LiCo2Si in Fm-3m, (110) surface, no spin by r²SCAN => surface energy σ 2.27 J/m2
TlBa2NbO6 in R-3, (01-15) surface by r²SCAN => surface energy σ 1.00 J/m2
triclinic Sb₈Se₉S₃(012) surface in P1̄ by r²SCAN+rVV10 => surface energy σ 0.28 J/m2
orthorhombic RhPtNaO₄(110) surface in Imma by r²SCAN (remark: may be polar) => surface energy σ 1.43 J/m2
cubic Zn₉Rb₄Sb₁₄(100) surface in P23 by r²SCAN => surface energy σ 0.30 J/m2
hexagonal magnesium polonide(112̄8) surface in P6₃/mmc by r²SCAN+rVV10 => surface energy σ 0.45 J/m2
monoclinic ScSbO₄(010) surface in P2₁/c by r²SCAN => surface energy σ 1.42 J/m2
hexagonal Ir₂SnPbO₆(0001) surface in P6₃/m by r²SCAN => surface energy σ 0.42 J/m2